First-principles data

According to DFT (LDA), a neutral Ge-on-Bi antisite in GeBiSbS4 in R3m (28-atom cell, from the pure elements) (remark: doubtful: it includes the strain energy of another functional's geometry) has a formation energy of 0.49 eV.
At the DFT-PBEsol level, the (112̄0) surface plane of V₂CAs in P6₃/mmc, No. 194 (6.1 Å film) shows a WF of 4.48 eV.
According to AM05, a neutral Cd vacancy in CdHfO3 in R3c (70-atom cell, from the pure elements) (remark: doubtful: it includes the strain energy of another functional's geometry) has a formation energy of 4.80 eV.
At the WC level, PbSnSSe in R3m, No. 160 shows a frequency of the lowest Γ-point optical mode (negative values denote imaginary frequencies) of 61.88 cm^-1.
At the revPBE level, the (100) surface plane of Pd₂GaSb in Pmn2₁, No. 31 (5.6 Å film) shows a N(E) within ~0.2 eV of E_F of 0.538 states/eV per atom.
According to DFT-PBE, ordered InBr₀.₇₅Cl₀.₂₅ in Cm, No. 8 has a v_L (polycrystal) of 1.994 km s⁻¹, a polycrystalline shear wave velocity of 1.105 km s⁻¹ and an elastic-constant Debye temperature T_D of 113.4 K.
According to DFT-PBEsol, the (100) surface plane of Zr₄CP₄ in I4/mmm, No. 139 (4.6 Å film) has a valence band maximum below the vacuum level of 4.30 eV.
At the DFT-PBEsol level, ordered Sn₀.₂₅Ge₀.₂₅Si₀.₅O₂ in Imm2, No. 44 shows a hole effective mass m_h* harmonically averaged over directions of 1.317 mₑ.
According to DFT-PBE, Hf₂TiN₃ in R32, No. 155 has a N(E) within ~0.4 eV of E_F of 0.676 states/eV per atom.
According to DFT-PBE, Cs₂NaLiSiO₄ in P1, No. 1 has a crystallographic density D_x of 3.983 g/cc, a mean NN distance of 2.067 Å, a lattice constant a of 5.884 Å, a unit cell dimension b of 6.047 Å, a lattice parameter c of 9.336 Å and a mean nearest-neighbour (NN) distance of lithium for a coordination number of 4 of 2.090 Å.
At the DFT-PBE level, HfZrTiN₃ in P3m1, No. 156 shows a N(E) within ~0.4 eV of E_F of 0.336 states/eV per atom.
At the revPBE level, the (101) surface plane of BeTa₂ in I4/mcm, No. 140 (9.4 Å film) shows a theoretical bandgap energy of 0.00 eV.
According to revPBE, the (010) surface plane of ordered Sb₂S₁.₅Te₁.₅ in C2/m, No. 12 (8.1 Å film) has a theoretical bandgap energy of 0.83 eV.
At the DFT-PBEsol level, a neutral O monovacancy (6-fold site) in tetragonal strontium titanate (40-atom cell, from the pure elements) shows a formation energy of 5.29 eV.
According to DFT-PBEsol, the (010) surface plane of ordered Cd₀.₅Zn₀.₅Se₀.₇₅Te₀.₂₅ in Cm, No. 8 (10.5 Å film) has a conduction band minimum below the vacuum level of 4.07 eV.
At the DFT (LDA) level, Cl on the Se site (site 1 of 4) in HfSSe in P3m1, No. 156 (25% Cl) shows a theoretical gap between the highest occupied and lowest unoccupied levels of 0.000 eV.